DFT results

* calcium magnesium nickel fluoride CaMgNiF6 (P-31c, trigonal), absolute temperature 300 K: r²SCAN+U cubic anharmonicity of the forces at classical thermal amplitudes as a percentage of the harmonic term 21, percentage of the inverse lifetime of heat-carrying phonons due to four-phonon collisions 7, percentage of lattice thermal conductivity from wave-like tunnelling 8
* barium manganese rhodium oxide BaMnRhO6 (P312, trigonal), absolute temperature 300 K: r2SCAN cubic anharmonicity of the forces at classical thermal amplitudes as a percentage of the harmonic term 15, percentage of the inverse lifetime of heat-carrying phonons due to four-phonon collisions 8, percentage of lattice thermal conductivity from wave-like tunnelling 4
* half-Heusler TiRhSb (F-43m, cubic), absolute temperature 600 K: r2SCAN cubic anharmonicity of the forces at classical thermal amplitudes as a percentage of the harmonic term 20, percentage of the inverse lifetime of heat-carrying phonons due to four-phonon collisions 8, percentage of lattice thermal conductivity from wave-like tunnelling 1
* GeO (Pca21), at 600 K: r²SCAN+rVV10 cubic anharmonicity of the forces at classical thermal amplitudes as a percentage of the harmonic term 24, percentage of the inverse lifetime of heat-carrying phonons due to four-phonon collisions 13, percentage of lattice thermal conductivity from wave-like tunnelling 3
* titanium pyroarsenate (TiAs2O7) (C2/c, monoclinic), absolute temperature 600 K: r2SCAN cubic anharmonicity of the forces at classical thermal amplitudes as a percentage of the harmonic term 21, percentage of the inverse lifetime of heat-carrying phonons due to four-phonon collisions 19, percentage of lattice thermal conductivity from wave-like tunnelling 22
* rhodium vanadium sulfide Rh3VS4 (P-43m, cubic), absolute temperature 600 K: r2SCAN cubic anharmonicity of the forces at classical thermal amplitudes as a percentage of the harmonic term 27, percentage of the inverse lifetime of heat-carrying phonons due to four-phonon collisions 24, percentage of lattice thermal conductivity from wave-like tunnelling 15
* ZnSiP (Cm, monoclinic), absolute temperature 600 K: r²SCAN+rVV10 cubic anharmonicity of the forces at classical thermal amplitudes as a percentage of the harmonic term 24, percentage of the inverse lifetime of heat-carrying phonons due to four-phonon collisions 33, percentage of lattice thermal conductivity from wave-like tunnelling 3
* BaSr2AlO4F (I4/mcm, tetragonal), absolute temperature 600 K: r2SCAN cubic anharmonicity of the forces at classical thermal amplitudes as a percentage of the harmonic term 22, percentage of the inverse lifetime of heat-carrying phonons due to four-phonon collisions 18, percentage of lattice thermal conductivity from wave-like tunnelling 23
* rubidium indium telluride RbInTe2 (I4/mcm, tetragonal), absolute temperature 300 K: r²SCAN+rVV10 cubic anharmonicity of the forces at classical thermal amplitudes as a percentage of the harmonic term 23, percentage of the inverse lifetime of heat-carrying phonons due to four-phonon collisions 13, percentage of lattice thermal conductivity from wave-like tunnelling 5
* NdZnSbO (P4/nmm, tetragonal), absolute temperature 300 K: r2SCAN cubic anharmonicity of the forces at classical thermal amplitudes as a percentage of the harmonic term 20, percentage of the inverse lifetime of heat-carrying phonons due to four-phonon collisions 12, percentage of lattice thermal conductivity from wave-like tunnelling 4
* SbBO4 (I41/amd), at 300 K: r2SCAN cubic anharmonicity of the forces at classical thermal amplitudes as a percentage of the harmonic term 10, percentage of the inverse lifetime of heat-carrying phonons due to four-phonon collisions 3, percentage of lattice thermal conductivity from wave-like tunnelling 2
* aluminum monoselenide (AlSe) (P6_3mc, hexagonal), absolute temperature 300 K: r²SCAN+rVV10 cubic anharmonicity of the forces at classical thermal amplitudes as a percentage of the harmonic term 17, percentage of the inverse lifetime of heat-carrying phonons due to four-phonon collisions 13, percentage of lattice thermal conductivity from wave-like tunnelling 0.00
* SrGa4S7 (Pmn21), at 300 K: r2SCAN cubic anharmonicity of the forces at classical thermal amplitudes as a percentage of the harmonic term 18, percentage of the inverse lifetime of heat-carrying phonons due to four-phonon collisions 15, percentage of lattice thermal conductivity from wave-like tunnelling 18
* Pr3AsS5Cl2 (Cc, monoclinic), absolute temperature 600 K: r2SCAN cubic anharmonicity of the forces at classical thermal amplitudes as a percentage of the harmonic term 25, percentage of the inverse lifetime of heat-carrying phonons due to four-phonon collisions 23, percentage of lattice thermal conductivity from wave-like tunnelling 41
* Ho(TeO3)Cl (Pnma, orthorhombic), absolute temperature 300 K: r2SCAN cubic anharmonicity of the forces at classical thermal amplitudes as a percentage of the harmonic term 16, percentage of the inverse lifetime of heat-carrying phonons due to four-phonon collisions 21, percentage of lattice thermal conductivity from wave-like tunnelling 13
* La8O8Te3Se (P4/mmm, tetragonal), absolute temperature 300 K: r2SCAN cubic anharmonicity of the forces at classical thermal amplitudes as a percentage of the harmonic term 14, percentage of the inverse lifetime of heat-carrying phonons due to four-phonon collisions 11
* AlSiS (R-3m, rhombohedral), absolute temperature 300 K: r²SCAN+rVV10 cubic anharmonicity of the forces at classical thermal amplitudes as a percentage of the harmonic term 16, percentage of the inverse lifetime of heat-carrying phonons due to four-phonon collisions 7, percentage of lattice thermal conductivity from wave-like tunnelling 0.00
* B1 yttrium nitride, absolute temperature 600 K: r2SCAN cubic anharmonicity of the forces at classical thermal amplitudes as a percentage of the harmonic term 16, percentage of the inverse lifetime of heat-carrying phonons due to four-phonon collisions 15, percentage of lattice thermal conductivity from wave-like tunnelling 3
* MgZnSe2 (P3m1), at 300 K: r²SCAN+rVV10 cubic anharmonicity of the forces at classical thermal amplitudes as a percentage of the harmonic term 22, percentage of the inverse lifetime of heat-carrying phonons due to four-phonon collisions 20, percentage of lattice thermal conductivity from wave-like tunnelling 0.00
* rhombohedral sodium niobate (R3c, rhombohedral), absolute temperature 300 K: r2SCAN cubic anharmonicity of the forces at classical thermal amplitudes as a percentage of the harmonic term 16, percentage of the inverse lifetime of heat-carrying phonons due to four-phonon collisions 12, percentage of lattice thermal conductivity from wave-like tunnelling 16
* half-Heusler TbPtSb, absolute temperature 600 K: r2SCAN cubic anharmonicity of the forces at classical thermal amplitudes as a percentage of the harmonic term 22, percentage of the inverse lifetime of heat-carrying phonons due to four-phonon collisions 15, percentage of lattice thermal conductivity from wave-like tunnelling 4
* zirconium silicide Zr3Si (P4_2/n, tetragonal), absolute temperature 600 K: r2SCAN cubic anharmonicity of the forces at classical thermal amplitudes as a percentage of the harmonic term 19, percentage of the inverse lifetime of heat-carrying phonons due to four-phonon collisions 10, percentage of lattice thermal conductivity from wave-like tunnelling 10
* magnesium cobalt fluoride MgCoF4 (I4_1md, tetragonal), absolute temperature 600 K: r²SCAN+U cubic anharmonicity of the forces at classical thermal amplitudes as a percentage of the harmonic term 29, percentage of the inverse lifetime of heat-carrying phonons due to four-phonon collisions 15, percentage of lattice thermal conductivity from wave-like tunnelling 17
* silver copper aluminum sulfide AgCuAl2S4 (I-42m, tetragonal), absolute temperature 300 K: r2SCAN cubic anharmonicity of the forces at classical thermal amplitudes as a percentage of the harmonic term 21, percentage of the inverse lifetime of heat-carrying phonons due to four-phonon collisions 18, percentage of lattice thermal conductivity from wave-like tunnelling 4
* zinc vanadium oxide ZnVO3 (Pnma, orthorhombic), absolute temperature 300 K: r²SCAN+U cubic anharmonicity of the forces at classical thermal amplitudes as a percentage of the harmonic term 17, percentage of the inverse lifetime of heat-carrying phonons due to four-phonon collisions 7, percentage of lattice thermal conductivity from wave-like tunnelling 17
* copper cadmium titanium oxide Cu3CdTi4O12 (Im-3, cubic), absolute temperature 300 K: r2SCAN cubic anharmonicity of the forces at classical thermal amplitudes as a percentage of the harmonic term 15, percentage of the inverse lifetime of heat-carrying phonons due to four-phonon collisions 19, percentage of lattice thermal conductivity from wave-like tunnelling 32
* D019 trititanium aluminide, absolute temperature 600 K: r2SCAN cubic anharmonicity of the forces at classical thermal amplitudes as a percentage of the harmonic term 17, percentage of the inverse lifetime of heat-carrying phonons due to four-phonon collisions 8, percentage of lattice thermal conductivity from wave-like tunnelling 4
* C54 TiSi2 (Fddd), at 600 K: r2SCAN cubic anharmonicity of the forces at classical thermal amplitudes as a percentage of the harmonic term 20, percentage of the inverse lifetime of heat-carrying phonons due to four-phonon collisions 24, percentage of lattice thermal conductivity from wave-like tunnelling 2
* MgHgSe2 (R3m), at 300 K: r²SCAN+rVV10 cubic anharmonicity of the forces at classical thermal amplitudes as a percentage of the harmonic term 27, percentage of the inverse lifetime of heat-carrying phonons due to four-phonon collisions 38, percentage of lattice thermal conductivity from wave-like tunnelling 7
* defect chalcopyrite cadmium thiogallate, absolute temperature 600 K: r2SCAN cubic anharmonicity of the forces at classical thermal amplitudes as a percentage of the harmonic term 26, percentage of the inverse lifetime of heat-carrying phonons due to four-phonon collisions 20, percentage of lattice thermal conductivity from wave-like tunnelling 3
* BaSrMgSbAs (Cmc21), at 600 K: r²SCAN+rVV10 cubic anharmonicity of the forces at classical thermal amplitudes as a percentage of the harmonic term 26, percentage of the inverse lifetime of heat-carrying phonons due to four-phonon collisions 10, percentage of lattice thermal conductivity from wave-like tunnelling 12
* Cr4GeSe8 (F-43m), at 600 K: r2SCAN cubic anharmonicity of the forces at classical thermal amplitudes as a percentage of the harmonic term 25, percentage of the inverse lifetime of heat-carrying phonons due to four-phonon collisions 7, percentage of lattice thermal conductivity from wave-like tunnelling 4